Computed values

Compound; Symmetry; Case; Method; Result
AlInO3; No. 194; fixed InGaO3 cell; GGA-PBEsol; "lowest Γ-point phonon frequency excluding acoustic modes (imaginary reported as negative) 87.63 1/cm; ε_∞ (isotropic average) 4.123"
GeSiP2O; No. 9; -; GGA-PBEsol; "lowest Γ-point phonon frequency excluding acoustic modes (imaginary reported as negative) 80.80 1/cm; ε_∞ (isotropic average) 9.130; static refractive index n(0) averaged over directions 3.022"
lanthanum copper oxyselenide; No. 129; biaxial ε_∥ = +1%, (001) plane; GGA-PBE; "lowest Γ-point phonon frequency excluding acoustic modes (imaginary reported as negative) 37.42 1/cm; ε_∞ (isotropic average) 8.137; static refractive index n(0) averaged over directions 2.853"
HgSiNP; No. 156; uniaxially strained by -0.75% along [11-20]; PET-OMat-S (machine-learned potential); lowest Γ-point phonon frequency excluding acoustic modes (imaginary reported as negative) 62.02 1/cm
InCsS3; No. 14; -; PET-OMat-S+D3(BJ) (machine-learned potential); lowest Γ-point phonon frequency excluding acoustic modes (imaginary reported as negative) 27.21 1/cm
C11b CuHf2; -; biaxial ε_∥ = -0.8%, (001) plane; r²SCAN; lowest Γ-point phonon frequency excluding acoustic modes (imaginary reported as negative) 126.0 1/cm
ScTeCl; -; free-standing 2D crystal, both in-plane lattice constants changed by +3%; GGA-PBEsol; lowest Γ-point phonon frequency excluding acoustic modes (imaginary reported as negative) 121.5 1/cm
Sn2SeTe; No. 166; 6 GPa; PET-OMat-S (machine-learned potential); lowest Γ-point phonon frequency excluding acoustic modes (imaginary reported as negative) 72.46 1/cm
Sc2LaSbO6; No. 155; -; SevenNet-0 (machine-learned potential); lowest Γ-point phonon frequency excluding acoustic modes (imaginary reported as negative) -128.7 1/cm
LiNaC2; No. 44; -; GGA-PBE; lowest Γ-point phonon frequency excluding acoustic modes (imaginary reported as negative) 169.6 1/cm
BiNaRb2F6; No. 123; -; PET-MAD-S 1.6 (machine-learned potential); lowest Γ-point phonon frequency excluding acoustic modes (imaginary reported as negative) -26.46 1/cm
Ru2TaTiSi4; No. 10; -; PET-OMat-S (machine-learned potential); lowest Γ-point phonon frequency excluding acoustic modes (imaginary reported as negative) 40.91 1/cm
ScSi2TaO8; No. 119; -; DFT-LDA; "lowest Γ-point phonon frequency excluding acoustic modes (imaginary reported as negative) 128.3 1/cm; ε_∞ (isotropic average) 4.374; static refractive index n(0) averaged over directions 2.091; birefringence Δn (n_e − n_o) 0.057"
AlInSb2; No. 156; fixed InGaSb2 cell; revPBE; lowest Γ-point phonon frequency excluding acoustic modes (imaginary reported as negative) 41.01 1/cm
MoWSe2Te2; No. 156; -; optB88-vdW; lowest Γ-point phonon frequency excluding acoustic modes (imaginary reported as negative) 19.54 1/cm
SnF2Br2; No. 65; -; rVV10; lowest Γ-point phonon frequency excluding acoustic modes (imaginary reported as negative) 50.10 1/cm
GeCSi10; No. 8; +2.25% [010]/[001] shear strain; r²SCAN; lowest Γ-point phonon frequency excluding acoustic modes (imaginary reported as negative) 111.4 1/cm
WTi; No. 65; uniaxially strained by -3% along [010]; GGA-PBEsol; lowest Γ-point phonon frequency excluding acoustic modes (imaginary reported as negative) 152.9 1/cm
GaAgCs2Cl6; No. 123; -; PET-OMat-S (machine-learned potential); lowest Γ-point phonon frequency excluding acoustic modes (imaginary reported as negative) -157.5 1/cm
PdLi2H4; No. 139; -; MACE-MPA-0+D3(BJ) (machine-learned potential); lowest Γ-point phonon frequency excluding acoustic modes (imaginary reported as negative) 266.9 1/cm
BaPd2P2; P4/mmm; -; r²SCAN; lowest Γ-point phonon frequency excluding acoustic modes (imaginary reported as negative) 83.48 1/cm
AlNb2C MAX phase; -; 6 GPa; PET-MAD-S 1.6 (machine-learned potential); lowest Γ-point phonon frequency excluding acoustic modes (imaginary reported as negative) 90.50 1/cm
zirconium trisulfide; No. 11; biaxial ε_∥ = -1%, (001) plane; MACE-MPA-0+D3(BJ) (machine-learned potential); lowest Γ-point phonon frequency excluding acoustic modes (imaginary reported as negative) 64.80 1/cm
Al2LuScO6; No. 164; -; SevenNet-l3i5 (machine-learned potential); lowest Γ-point phonon frequency excluding acoustic modes (imaginary reported as negative) 102.1 1/cm
PbLa2GeO6; No. 123; -; GGA-PBEsol; lowest Γ-point phonon frequency excluding acoustic modes (imaginary reported as negative) -233.0 1/cm
Na4H3F; No. 123; +0.75% [110]/[001] shear strain; BLYP+D3(BJ); lowest Γ-point phonon frequency excluding acoustic modes (imaginary reported as negative) 115.6 1/cm
AlGa2P3; No. 44; -; vdW-DF-C09; lowest Γ-point phonon frequency excluding acoustic modes (imaginary reported as negative) 97.35 1/cm
Pt3PbCaO8; No. 160; -; MACE-MPA-0 (machine-learned potential); lowest Γ-point phonon frequency excluding acoustic modes (imaginary reported as negative) 70.04 1/cm
TiZrCa2O6; No. 99; -; SevenNet-0 (machine-learned potential); lowest Γ-point phonon frequency excluding acoustic modes (imaginary reported as negative) 89.75 1/cm
SiGeC4As8; No. 215; -; PET-OMAD-S (machine-learned potential); lowest Γ-point phonon frequency excluding acoustic modes (imaginary reported as negative) -168.2 1/cm
Si3Ge7C2; No. 8; -; PET-OMAD-S (machine-learned potential); lowest Γ-point phonon frequency excluding acoustic modes (imaginary reported as negative) 58.24 1/cm
TiHfN2; No. 123; -; GGA-PBEsol; lowest Γ-point phonon frequency excluding acoustic modes (imaginary reported as negative) 207.8 1/cm